ωB97M-V//ωB97X-D3(BJ) gives gaseous CFBr2I (name: dibromofluoroiodomethane) a vertical ionization energy of 9.82 eV and an ionization energy (adiabatic) of 9.68 eV. r2SCAN-D4//ωB97X-D3(BJ) gives the gas-phase dissociative ionization e⁻ + HfMeCl2 → HfMeCl + Cl⁺ + 2 e⁻ (remark: not checked against measurements) a thermodynamic energy threshold E_thr at 0 K of 18.52 eV. RPBE//rev-vdW-DF2 gives cubic PdH (Fm-3m) (remark: not checked against measurements; counts from a falsely ferromagnetic state of an element; has imaginary modes) a ΔEf of 0.01 eV/atom. PBE0-D3(BJ)//ωB97X-D3(BJ) predicts that gaseous PtO(CH3)2 has an E(triplet) − E(singlet) of 13.4 kJ mol⁻¹. HSE06-D3//r2SCAN+rVV10 gives TiCl4 on the clean rutile SnO2(110) surface (coverage 0.78 per nm², reacted: split into TiCl3 (on O and Sn) and Cl (on Sn), 1 Ti-Cl bond opened) (remark: not checked against measurements; depends on the slab's thickness; other products may be lower) an E_ads for reactive adsorption from the gas phase (negative if exothermic) of -3.98 eV. HSE06 hybrid DFT predicts that an O vacancy holding two H (charge +1; as H2; the missing O was bonded to 1 In and 2 Ga; nearest metals Ga at 2.1 Å, In at 2.5 Å, Ga at 2.6 Å, Ga at 2.9 Å and Ga at 3.4 Å) in amorphous mixed oxide of indium, gallium and zinc in the atomic proportions 1:4:1 (remark: not checked against measurements; a learned potential made the glass) has an energy above the average of the two neighbouring charge states (positive values indicate a form that is never stable) of 1.54 eV. DFT (PBEsol) gives the band of the bend of OH bonded to two Al and Hf (the 3rd highest in wavenumber of 3 such; one mode per cell) at the reacting site after the step O-H* + O-HfCl3* → (O)2HfCl2* + HCl (earlier: HfCl4 binds at O-H and loses Cl as HCl) on hydroxylated α-Al2O3(0001) slab bearing 15.3 bridging OH per square nanometer of surface (supercell cross-section 1.4 nm²) (remark: not checked against measurements; the product may have lower forms) an out-of-plane IR intensity per cell of 1.5 km/mol. r2SCAN + harmonic transition-state theory gives a Si DB backed by three N atoms near the interface of Si3N4 with the polar faces of GaN (1.0 Å into the amorphous Si3N4 from interface 2, the N face, (000-1), of GaN against Si3N4, total charge 0, reaction: Si-H + H′2 → Si-H′ + HH′) (remark: one path at one site in one model; only H's modes are counted; no tunnelling; not checked against measurements) a kf,H/kf,D at 125 °C of 2.8, a kf,H/kf,D at 400 °C of 2.3, a kr,H/kr,D at 125 °C of 2.3 and a kr,H/kr,D at 400 °C of 2.1. transition-state theory on r2SCAN+rVV10 gives one HCl molecule in amorphous organosilicate dielectric (SiCOH) averaging 0.33 methyl groups per silicon atom (simulated as Si30C10O55H30) (at the migration bottleneck of one glass model, centred 1.31 Å from the nearest atom before gas insertion, tightest contact 2.37 Å from guest H to host H) (remark: not checked against measurements; the glass is a bond-switching model; may hold only below about 10^5 Pa; what the saddle joins is unconfirmed; a lower path may be missing; the top is approximate, as no saddle converged; uncertain by an order of magnitude or more; a real film may be far more permeable) a log10 permeability coefficient (mol m⁻¹ s⁻¹ Pa⁻¹) for that cell at 25 °C, dilute gas of -24.2. r2SCAN meta-GGA gives a substitutional Co impurity at the Zr site (Co_Zr) in cubic ZrN (Fm-3m) a Co Bader charge of 0.82 e, an atomic magnetic moment of cobalt of 1.99 μB, an Ω_rel of -3.4 Å³ and a d_min(Co-N) of 2.32 Å. r2SCAN on r2SCAN+rVV10 geometries gives one N2 molecule in SiO2 glass with six Si atoms per OH group (represented by Si36O75H6) (bottleneck of one cell, d(center–nearest atom) = 0.96 Å in the unperturbed host, guest–host d_min = 2.12 Å for N···H) (remark: not checked against measurements; the glass is a bond-switching model; the barrier is only a lower bound for its path) an activation energy of permeability (peak of the lowest-barrier path across the glass, gas-phase reference) of 1.03 eV and a migration energy Em (deepest site to the peak of the lowest-barrier path across the glass) of 1.06 eV. detailed balance with unit sticking on rev-vdW-DF2 gives surface-bound AlH2(MeNC(Me)NMe) on Ir(111) (Me-amd: N,N'-dimethylacetamidinate) (remark: this method missed its lab check on binding energies; a bond is so stretched that an adsorbate may be little more than its pieces) a log10 of the thermal desorption rate constant k_des in s⁻¹ at 200 °C of -25.7, a log10 of the thermal desorption rate constant k_des in s⁻¹ at 300 °C of -18.2 and a log10 of the thermal desorption rate constant k_des in s⁻¹ at 400 °C of -13.0. ωB97X-D3(BJ) gives gaseous InBr2I (name: dibromoiodoindium) a mode 1 harmonic frequency (6 modes sorted low to high) of 55 cm^-1, a mode 2 harmonic frequency (6 modes sorted low to high) of 61 cm^-1, a mode 3 harmonic frequency (6 modes sorted low to high) of 78 cm^-1, a mode 4 harmonic frequency (6 modes sorted low to high) of 200 cm^-1, a mode 5 harmonic frequency (6 modes sorted low to high) of 284 cm^-1 and a mode 6 harmonic frequency (6 modes sorted low to high) of 299 cm^-1. transition-state theory on ωB97M-V//r2SCAN+rVV10 gives the reaction [C4H7O2]* + Ru(tmm)(CO)3 → [C4H7O2]Ru(tmm)(CO)2* + CO (Ru(tmm)(CO)3 = tricarbonyl(trimethylenemethane)ruthenium) at a full inhibitor layer of butanoic acid (bound by nPrCOOH + NH2* → C4H7O2* + NH3; 4.3 per nm²), less one molecule per cell, on amorphous Si3N4 with 4.3×10¹⁴ cm⁻² NH2 and 4.3×10¹⁴ cm⁻² NH (in-plane cell area 1.16 nm², pressure of the gas 10 Pa) (remark: not checked against measurements; an unconfirmed saddle; its edge-sharing tetrahedra may be unusually reactive; one patch of a glass that a learned potential made; the slab has a lower form; with estimated vibrations) an Arrhenius activation energy Ea with the adsorbed state as initial state, T = 250 °C of 1.98 eV, a log10 of the first-order rate constant for reaction of the adsorbed species, in s⁻¹, at 250 °C of -5.6, a decadic logarithm of the reverse reaction rate constant, k in s⁻¹, at 250 °C of 8.5 and a log10 of the reaction probability per impingement at T = 250 °C of -17.9. ωB97M-V//r2SCAN+rVV10 predicts that the etch step (*O)2Si(OH)2 + HCl(g) → (*O)SiCl(OH)2 + *OH (HCl breaking the Si-O back bond) on SiO2(0001) (α-quartz) with a surface hydroxyl density of 9.7 nm⁻² in the form of geminal silanols (1.44 nm^2 surface supercell) (remark: r2SCAN+rVV10 missed its lab check on barriers) has an intrinsic barrier from the adsorbed state of 1.72 eV, a ΔETS (relative to the separated reactants) of 1.46 eV, a reverse reaction barrier of 0.47 eV and a maximum energy climb along the reaction path, from any state to a later one of 1.72 eV. PBE0-D3(BJ)//ωB97X-D3(BJ) predicts that gas-phase (CF3)2CHOH fragmenting into CF3CH(O)CF3 and atomic hydrogen (parent molecule: hexafluoroisopropanol) (remark: not checked against measurements) has a bond strength (BDE, 0 K) of 4.46 eV. r2SCAN + Boltzmann transport with electron-phonon scattering gives hexagonal CaHg2 (P6/mmm) (remark: this method missed its lab check on Hall coefficients for a constant mean free path) an initial slope dρ_H/dB of the ordinary Hall resistivity for B ∥ a at 295 K (negative if electron-like) of 0.831 ×10⁻¹⁰ m³/C, an ordinary Hall resistivity per unit field ρH/B at 295 K for weak B along c (negative for electron-like conduction) of 5.55 ×10⁻¹⁰ m³/C, an orientationally averaged weak-field ordinary Hall coefficient at 295 K of 2.40 ×10⁻¹⁰ m³/C and a μ_Hall (295 K, e-ph scattering only, from direction-averaged quantities) of 10 cm²/(V s). LDA on r2SCAN+rVV10 geometries gives a free-standing (100) film of 6 cation layers cut from β (C2/m) Ga2O3 (indexed on a 12.2 × 3.0 × 5.8 Å cell, 2×1 cell, with 1 × (O added as a peroxide) on each face per 35 Å² cell) (remark: not checked against measurements) a surface formation energy (mean of both faces, relative to the crystal and free O2 at 0 K) of 1.07 J/m², an energy relative to the bulk β (C2/m) phase and free O2 at 0 K of 196.8 meV per cation, an adsorption energy per O atom as peroxide, relative to the bare film and O2 (negative if favorable) of 0.654 eV and a vacuum-level difference ΔE_vac between the two sides (absolute value) of 0.00 eV. optB88-vdW//rev-vdW-DF2 gives the reaction SiH2I* → SiHI* + H* on Si-terminated ZrSi2(021) (axes c < a < b) (remark: the same calculation in rev-vdW-DF2 missed its lab check) an activation energy from the adsorbed reactant of 0.59 eV. DFT (PBEsol) predicts that Ni at an Al site of the [1-10] Σ9 (221) symmetric tilt grain boundary in NiAl with the CsCl structure (interface area per antisite atom A = 0.74 nm²) (remark: not checked against measurements) has a min E_seg vs. substitutional solute in bulk NiAl (E_seg < 0: segregation favored) of -0.26 eV. ωB97M-V/SMD//B3LYP-D4 with 12 explicit outer waters gives the aqueous equilibrium [Ti(H2O)6]³⁺ + NH3 ⇌ [Ti(NH3)(H2O)5]³⁺ + H2O (remark: this method missed its lab check; the method's mean absolute error on like measurements is 1.8 log units) a log10 of the complex formation constant at 25 °C of 2.0 and a standard free energy of reaction (ΔG°_r, 25 °C) of -11.6 kJ mol⁻¹. r2SCAN meta-GGA predicts that the Σ17 (223)[1-10] symmetric tilt grain boundary in CsCl-type RhAl has a shortest aluminum-aluminum distance of 2.41 Å, a closest Al-Rh approach of 2.41 Å and a shortest rhodium-rhodium distance of 2.74 Å. r2SCAN with HSE06 band edges gives interstitial Pt in cubic Y2O3 (Ia-3) (remark: a lower state may be missing; spin-orbit coupling matters here, and is left out; less sure for a partly filled d or f shell; the host's gap may be too narrow) an ε(+2/0) − Ev of 2.38 eV, an Ec − ε(+2/0) of 3.28 eV, an ε(0/-2) − Ev of 3.86 eV and an Ec − ε(0/-2) of 1.79 eV. r2SCAN meta-GGA gives an O atom (bonded to 1 Ti at 1.79 Å and 1 Hf at 1.99 Å with an angle of 148°; bonded to the added Ti; 4.2 Å into the monoclinic HfO2(010) from the electrode's outer plane) at Ti on Hf's site (3.3 Å into the monoclinic HfO2(010) from the electrode's outer plane) in a stack of metal-insulator-metal stack of monoclinic (010) HfO2 with (001) TiN electrodes (remark: one small model of the interface; the stack has a lower, rebuilt form; includes a wider rearrangement of the stack) an oxygen net charge from Bader partitioning of the ground-state density of -1.22 e and an increase in electron population on the core-hole atom from states within about 1 eV of the Fermi energy of 0.01.